formula; system; theory; remark; result
missing O atom with N added, near the boundary of amorphous HfO2 on amorphous SiO2; in the amorphous HfO2, 2.0 Å away from interface 1; HISS; "one site in one model; the same calculation in HSE06 missed its lab check"; transition level above valence band of amorphous HfO2 (+2/-1) 2.03 eV
interstitial H near the interface of HfO2 on In-terminated InP(001); 4.5 Å into the InP from interface 2, the lower cation-terminated (001) face of InP against HfO2, bonded to 1 H at charge +1, bonded to 1 In at charge -1; HSE; "one site in one model; one charge is only metastable; the defect moves or rebonds away from this site; its depth differs with its charge; this method missed its lab check"; "transition level above valence band of amorphous HfO2 (+1/-1) 3.60 eV; transition level below conduction band of amorphous HfO2 (+1/-1) 1.96 eV"
missing O atom with H added, near the boundary of amorphous HfO2 on amorphous Al2O3; in the amorphous Al2O3, 5.0 Å away from interface 1; r²SCAN; "one site in one model; the passivant doesn't stay bonded at the defect; includes a wider rearrangement of the stack; an unsure charge correction; its depth differs with its charge; the same calculation in HSE06 missed its lab check"; transition level above valence band of amorphous HfO2 (+3/+1) 2.40 eV
near-interface N_O in an a-HfO2/a-InGa3Zn2O8 stack; 1.9 Å deep in the a-HfO2 layer measured from interface 1, bonded to 3 Hf and 1 Zn; HSE; "one site in one model; includes a wider rearrangement of the stack; not converged with the cell's size; this method missed its lab check"; "transition level above valence band of amorphous HfO2 (+4/-1) 2.24 eV; transition level below conduction band of amorphous HfO2 (+4/-1) 3.32 eV"
an N vacancy near the interface of HfO2 on GaN(0001); 6.2 Å into the GaN from interface 2, the N face, (000-1), of GaN against HfO2, at a site bonded to 4 Ga; HSE; "one site in one model; a metastable level; this method missed its lab check"; "transition level above valence band of amorphous HfO2 (+2/+1) 1.12 eV; transition level below conduction band of amorphous HfO2 (+2/+1) 4.43 eV"
near-interface N_O in an a-HfO2/a-InGaZn4O7 stack; 0.2 Å deep in the a-InGaZn4O7 layer measured from interface 2, bonded to 2 Hf and 1 Zn; HSE; "one site in one model; one charge is only metastable; the glass itself may hold the carrier; this method missed its lab check"; "transition level above valence band of amorphous HfO2 (0/-1) 2.68 eV; transition level below conduction band of amorphous HfO2 (0/-1) 2.88 eV"